Relaxed structures from a DFT study of the reaction CH3* + H* → CH4(g) (recombinative desorption) at two bonded surface atoms (Ga-CH3 and As-H) on otherwise clean GaAs(110), strained by +1.5% in its plane

They can include metastable forms and reference structures, such as a clean host or a free molecule. Learned potentials proposed many of the starting structures, and made any amorphous part.

A slab (As30CGa30H16), relaxed in r2SCAN+rVV10 with the first 24 atoms held:
77
Lattice="12.1603 0 0 0 11.4648 0 0 0 25" pbc="T T F"
H 0 0.535 6.032
H 4.053 0.535 6.032
H 8.107 0.535 6.032
H 2.027 3.788 6
H 6.08 3.788 6
H 10.134 3.788 6
H 0 6.267 6.032
H 4.053 6.267 6.032
H 8.107 6.267 6.032
H 2.027 9.52 6
H 6.08 9.52 6
H 10.134 9.52 6
As 0 1.433 7.271
As 4.053 1.433 7.271
As 8.107 1.433 7.271
Ga 2.027 2.866 7.271
Ga 6.08 2.866 7.271
Ga 10.134 2.866 7.271
As 0 7.165 7.271
As 4.053 7.165 7.271
As 8.107 7.165 7.271
Ga 2.027 8.599 7.271
Ga 6.08 8.599 7.271
Ga 10.134 8.599 7.271
Ga 8.101 5.649 9.216
Ga 12.156 5.649 9.215
Ga 4.065 5.651 9.219
Ga 0 11.381 9.218
Ga 4.054 11.38 9.207
Ga 8.106 11.387 9.219
As 2.029 4.242 9.266
As 6.081 4.227 9.281
As 10.131 4.235 9.273
As 2.027 9.965 9.273
As 6.081 9.966 9.273
As 10.132 9.969 9.268
As 4.058 1.366 11.191
As 8.106 1.356 11.217
As 12.156 1.354 11.22
Ga 2.02 2.774 11.211
Ga 10.127 2.784 11.232
As 4.059 7.073 11.231
As 8.112 7.078 11.221
As 12.151 7.082 11.214
Ga 2.027 8.492 11.219
Ga 6.087 8.502 11.225
Ga 10.131 8.514 11.221
Ga 6.093 2.789 11.258
As 10.121 4.24 13.229
As 2.024 4.277 13.18
As 2.018 9.979 13.199
As 6.104 9.989 13.206
As 10.117 9.997 13.196
Ga 4.06 11.35 13.155
As 6.097 4.19 13.256
Ga 4.112 5.651 13.277
Ga 8.078 5.66 13.259
Ga 12.139 5.673 13.254
Ga 12.152 11.397 13.254
Ga 8.106 11.46 13.285
Ga 1.862 2.446 14.718
Ga 2.026 8.1 14.722
Ga 6.086 8.112 14.733
Ga 10.134 8.125 14.721
Ga 10.1 2.363 14.773
As 4.088 1.475 15.041
Ga 6.286 2.816 15.309
As 8.118 1.17 15.418
As 12.126 1.168 15.413
As 4.055 6.941 15.388
As 8.115 6.941 15.38
As 12.156 6.934 15.379
H 3.874 0.542 16.212
C 6.068 3.811 16.99
H 5.166 4.425 16.967
H 6.93 4.462 17.149
H 6.001 3.106 17.82

A slab (As30Ga30H12), relaxed in r2SCAN+rVV10 with the first 24 atoms held:
72
Lattice="12.1603 0 0 0 11.4648 0 0 0 25" pbc="T T F"
H 0 0.535 6.032
H 4.053 0.535 6.032
H 8.107 0.535 6.032
H 2.027 3.788 6
H 6.08 3.788 6
H 10.134 3.788 6
H 0 6.267 6.032
H 4.053 6.267 6.032
H 8.107 6.267 6.032
H 2.027 9.52 6
H 6.08 9.52 6
H 10.134 9.52 6
As 0 1.433 7.271
As 4.053 1.433 7.271
As 8.107 1.433 7.271
Ga 2.027 2.866 7.271
Ga 6.08 2.866 7.271
Ga 10.134 2.866 7.271
As 0 7.165 7.271
As 4.053 7.165 7.271
As 8.107 7.165 7.271
Ga 2.027 8.599 7.271
Ga 6.08 8.599 7.271
Ga 10.134 8.599 7.271
Ga 0 5.652 9.218
Ga 4.053 5.652 9.218
Ga 8.107 5.652 9.218
Ga 0 11.384 9.218
Ga 4.053 11.384 9.218
Ga 8.107 11.384 9.218
As 2.027 4.236 9.27
As 6.08 4.236 9.27
As 10.134 4.236 9.27
As 2.027 9.969 9.27
As 6.08 9.969 9.27
As 10.134 9.969 9.27
As 0 1.351 11.222
As 4.054 1.35 11.222
As 8.107 1.35 11.222
Ga 2.027 2.777 11.224
Ga 6.08 2.777 11.224
Ga 10.134 2.777 11.224
As 0 7.083 11.222
As 4.053 7.083 11.222
As 8.107 7.083 11.222
Ga 2.027 8.51 11.224
Ga 6.08 8.509 11.224
Ga 10.134 8.509 11.224
As 2.027 4.253 13.206
As 6.08 4.253 13.206
As 10.134 4.253 13.206
As 2.027 9.985 13.206
As 6.08 9.985 13.206
As 10.134 9.985 13.206
Ga 0 5.672 13.267
Ga 4.054 5.672 13.267
Ga 8.107 5.672 13.267
Ga 0 11.405 13.267
Ga 4.054 11.404 13.267
Ga 8.107 11.404 13.267
Ga 2.027 2.381 14.736
Ga 6.08 2.38 14.737
Ga 10.134 2.38 14.737
Ga 2.027 8.113 14.737
Ga 6.08 8.113 14.737
Ga 10.134 8.113 14.737
As 0 1.2 15.391
As 4.053 1.2 15.391
As 8.107 1.2 15.391
As 0 6.932 15.391
As 4.053 6.933 15.391
As 8.107 6.933 15.391
